Computed values

| crystal | case | method | remark | result |
|---|---|---|---|---|
| gaseous FeF(CO)4⁺ | quintet, cation of: tetracarbonylfluoroiron | PBE0-D3(BJ)//ωB97X-D3(BJ) | a ground state's spin is unsure | electronic energy of the singlet relative to the quintet 0.13 eV; electronic energy of the triplet relative to the quintet 0.29 eV |
| gaseous IrBr2⁺ | quintet, cation of: iridium dibromide | ωB97M-V//ωB97X-D3(BJ) | the singlet is spin-contaminated, so the true gap may differ much; a ground state's spin is unsure | electronic energy of the singlet relative to the quintet 0.29 eV |
| gaseous Mo(allyl)(CO)⁺ | quintet, cation of: (allyl)(carbonyl)molybdenum | PBE0-D3(BJ)//ωB97X-D3(BJ) | the singlet is spin-contaminated, so the true gap may differ much; a ground state's spin is unsure | electronic energy of the singlet relative to the quintet 0.30 eV |
| gaseous MoBr2(CO) | name: dibromo(carbonyl)molybdenum | B2GP-PLYP-D3(BJ)//ωB97X-D3(BJ) | the singlet is spin-contaminated, so the true gap may differ much | electronic energy of the singlet relative to the quintet 0.20 eV |
| gaseous Ru(dmae)⁻ | quintet, anion of: (2-dimethylaminoethoxo)ruthenium | r2SCAN-D4//ωB97X-D3(BJ) | the singlet is spin-contaminated, so the true gap may differ much | electronic energy of the singlet relative to the quintet 0.40 eV |
| gaseous MoH(CO)⁻ | quintet, anion of: carbonylhydridomolybdenum | B2GP-PLYP-D3(BJ)//ωB97X-D3(BJ) | the singlet is spin-contaminated, so the true gap may differ much; a ground state's spin is unsure; spin-contaminated | electronic energy of the singlet relative to the quintet -0.09 eV |
| gaseous MoCl3(PMe3)⁻ | quintet, anion of: trichloro(trimethylphosphine)molybdenum | r2SCAN-D4//ωB97X-D3(BJ) | - | electronic energy of the singlet relative to the quintet 0.59 eV; electronic energy of the triplet relative to the quintet 0.62 eV |
| gaseous MoMe(CO)⁻ | quintet, anion of: carbonyl(methyl)molybdenum | ωB97M-V//ωB97X-D3(BJ) | the singlet is spin-contaminated, so the true gap may differ much; a ground state's spin is unsure | electronic energy of the singlet relative to the quintet 0.36 eV |
| gaseous IrS⁺ | quintet, cation of: iridium monosulfide | PBE0-D3(BJ)//ωB97X-D3(BJ) | the singlet is spin-contaminated, so the true gap may differ much | electronic energy of the singlet relative to the quintet 0.48 eV |
| gaseous MoCl2(CO) | name: carbonyldichloromolybdenum | ωB97M-V//ωB97X-D3(BJ) | the singlet is spin-contaminated, so the true gap may differ much; a ground state's spin is unsure | electronic energy of the singlet relative to the quintet 0.30 eV |
| gaseous OsCl4 | name: osmium tetrachloride | PBE0-D3(BJ)//ωB97X-D3(BJ) | a ground state's spin is unsure | electronic energy of the singlet relative to the quintet 0.11 eV; electronic energy of the triplet relative to the quintet 0.29 eV |
| gaseous NbI2⁻ | quintet, anion of: niobium diiodide | ωB97M-V//ωB97X-D3(BJ) | the singlet is spin-contaminated, so the true gap may differ much | electronic energy of the singlet relative to the quintet 0.63 eV |
| gaseous RuCl2(OH)⁻ | quintet, anion of: dichloro(hydroxo)ruthenium | PBE0-D3(BJ)//ωB97X-D3(BJ) | the singlet is spin-contaminated, so the true gap may differ much | electronic energy of the singlet relative to the quintet 0.56 eV |
| gaseous RuF5⁻ | quintet, anion of: ruthenium pentafluoride | PBE0-D3(BJ)//ωB97X-D3(BJ) | the singlet is spin-contaminated, so the true gap may differ much; a ground state's spin is unsure | electronic energy of the singlet relative to the quintet 0.54 eV |
| gaseous Mn(CO)4⁺ | quintet, cation of: tetracarbonylmanganese | PBE0-D3(BJ)//ωB97X-D3(BJ) | the singlet is spin-contaminated, so the true gap may differ much; a ground state's spin is unsure | electronic energy of the singlet relative to the quintet 0.36 eV |
| gaseous Cr(PF3)3 | name: tris(trifluorophosphine)chromium | r2SCAN-D4//ωB97X-D3(BJ) | a ground state's spin is unsure | electronic energy of the singlet relative to the quintet -0.01 eV |